DFT results

When the cleavage of the Si–N bond in the silicon nitride model cluster Si(NH₂)₃-N(SiH₃)₂ by aqueous HF₂⁻ in the presence of NH₄⁺ (3 further explicit waters, etchant at 1 mol/L, its parts already together, associative path) is calculated with ωB97M-V/SMD//B3LYP-D4 (remark: this method missed its lab check), the ΔE_elec of the H-transfer transition state TS2 vs. separated reactants is -73.8 kJ/mol.
We ran ωB97M-V/SMD//B3LYP-D4 on the oxidation of the Ge–Si bond in the SiGe cluster model Ge(SiH₃)(OH)₂-SiH₃ by H₂O₂ in aqueous solution (1 further explicit water, etchant at 1 mol/L, multistep oxidation) (remark: this method missed its lab check; no saddle was found, so a constrained structure stands in for it) and found that its electronic energy of TS2 (Ge-Si bond cleavage) relative to the separated reactants is 26.6 kJ/mol.
We ran ωB97M-V/SMD//B3LYP-D4 on acidic Si–O hydrolysis by H₃O⁺(aq) in borosilicate glass modeled as the SiF₃–OB(OH)₂ cluster (3 further explicit waters, etchant at 1 mol/L, associative path) (remark: this method missed its lab check; probably too high, as the hydronium must stay beside the bond) and found that its ΔE_elec of the H-transfer transition state TS2 vs. separated reactants is -16.5 kJ/mol, its ΔE_elec of INT2 (adduct) vs. separated reactants is -28.4 kJ/mol, its ΔE_el of the H-transfer transition state TS3 vs. separated reactants is -16.0 kJ/mol and its third-intermediate (adduct) electronic energy relative to the reactants at infinite separation is -22.8 kJ/mol.
When the aqueous cleavage of the Si-N bond of SiF3-NHSiH3 (a cluster model of silicon nitride) by HF (no further explicit waters, etchant at 1 mol/L, associative path) is calculated with ωB97M-V/SMD//B3LYP-D4 (remark: this method missed its lab check; no saddle was found, so a constrained structure stands in for it), the electronic energy of TS2 (Si-N bond cleavage) relative to the separated reactants is -46.0 kJ/mol.
We ran ωB97M-V/SMD//B3LYP-D4 on the Si–Si bond-breaking reaction of HF₂⁻ with SiH₃-SiH₃, a cluster model for silicon, in water (4 further explicit waters, etchant at 1 mol/L, associative path) (remark: this method missed its lab check; no saddle was found, so a constrained structure stands in for it) and found that its ΔE_el(TS2, Si–Si cleavage) vs. separated reactants is 51.6 kJ/mol.
When the Si–N bond-breaking reaction between H₂PO₄⁻ and a cluster mimicking silicon nitride (SiH(OH)₂-NHSiH₃) under aqueous conditions (3 further explicit waters, etchant at 1 mol/L, associative path) is calculated with ωB97M-V/SMD//B3LYP-D4 (remark: this method missed its lab check; no saddle was found, so a constrained structure stands in for it), the electronic energy of TS2 (Si-N bond cleavage) relative to the separated reactants is -55.6 kJ/mol.